Simulation summary

r²SCAN-D4//ωB97X-D3(BJ) predicts that the gas-phase dissociative electron attachment e⁻ + PGMEA → CH3OCH2CH(O)CH3⁻ + CH3CO (parent molecule: 1-methoxy-2-propyl acetate) (remark: not checked against measurements) has a thermochemical threshold at 0 K of 2.17 eV.

RPBE on r²SCAN geometries predicts that Znᵢ in nickel silicide NiSi [Pnma, no. 62] (remark: not checked against measurements; it pushes an atom of Ni off its site) has a heat of solution of Zn from bulk zinc of 2.24 eV.

optB88-vdW//rev-vdW-DF2 gives the elementary step CH₃NH* → CH₃* + NH* on CoAl(110) with mixed Al/Co termination (remark: not checked against measurements) a reaction energy for separately adsorbed reactants and products of -0.56 eV.

rev-vdW-DF2 predicts that the elementary step CH₃CHCHC* + * → CH₂CHCHC* + H* on Al₃Ti(110) with Al termination has a C–H distance in the transition state, breaking bond of 1.60 Å, an absolute value of the transition-state imaginary frequency, frozen slab of 1104 cm⁻¹, a net Bader charge of the adsorbate at the transition state of -2.65 e and a ΔE_ZPE‡ for the forward reaction of -0.14 eV.

r²SCAN+rVV10 predicts that the reaction NH2* + PhSH → SPh* + NH3 (PhSH = benzenethiol) on NH₂/NH-terminated amorphous Si₃N₄ (4.3 NH₂/nm², 4.3 NH/nm²) (in-plane cell area 1.16 nm²) (remark: not checked against measurements; its edge-sharing tetrahedra may be unusually reactive; one patch of a glass that a learned potential made; the slab has a lower form) has a reaction energy before product desorption, relative to the separated reactants of -0.33 eV, an overall reaction energy, separated reactants to separated products of -0.15 eV and a product desorption energy of 0.18 eV.

HSE06 gives Niᵢ in indium aluminum arsenide In₃AlAs₄ [P-43m, no. 215] (chemically ordered alloy) a d_min(Ni–As), q = +1 of 2.38 Å and a d_min(Ni–As), q = 0 of 2.40 Å.

ωB97M-V//ωB97X-D3(BJ) predicts that the unimolecular decomposition of SiCl₂(AsH₃)(g) to SiCl(AsH₃)(g) and Cl(g) (remark: not checked against measurements) has a D_0 of 4.32 eV.

ωB97M-V//ωB97X-D3(BJ) gives the formation of the TeCl₂⁺/Cl⁻ ion pair in electron collisions with free TeCl₃ molecules (remark: not checked against measurements) a thermochemical threshold at 0 K of 6.77 eV.

ωB97X-D3(BJ) gives the transition state of the gas-phase ligand exchange GeH4 + SiH3N(CH3)2 → GeH3N(CH3)2 + SiH4 (singlet path) a breaking Ge–H bond length of 1.83 Å, a Mayer bond order (MBO) of the Ge–H bond being broken of 0.44, a breaking Si–N bond length of 1.86 Å, a Mayer bond order (MBO) of the Si–N bond being broken of 0.74, a forming Ge–N bond length of 2.03 Å and a Mayer bond order of the incipient Ge···N bond of 0.57.

HSE06 predicts that ZrO₂ in the monoclinic P21/c phase, La substituting on 6.25% of cation sites and F on 3.12% of anion sites (fully relaxed Zr₃₀La₂O₆₂F₂ supercell, one special quasi-random structure) has a mean strain-clamped static permittivity, electronic plus ionic of 19.9, a smallest principal component of the clamped static dielectric tensor of 17.1, an intermediate principal static dielectric constant (strain-clamped) of 20.4 and a greatest principal value of the static relative permittivity tensor at zero strain change of 22.3.

PW6B95-D3(BJ)//ωB97X-D3(BJ) gives the gas-phase reaction Hf(CH3O)3Cp + Si(NH2)4 → Hf(NHSi(NH2)3)(CH3O)2Cp + CH3OH (second reactant: a molecular model of an amino group; surface modeled: silicon nitride) (remark: not checked against measurements; the new group bends back onto the metal, which a surface may not allow) a ΔrH(298 K) of 27.3 kJ/mol.

DD-r²SCAN predicts that Li_Al–V_N in 2H-AlN (most stable configuration of each charge state) (remark: not checked against measurements) has a trap level Et − Ev (0/-) of 2.58 eV, a pressure dependence of the (0/-1) level above EV, d(ET − EV)/dP of -21 meV/GPa and a d[EC − ε(0/-1)]/dP of 65 meV/GPa.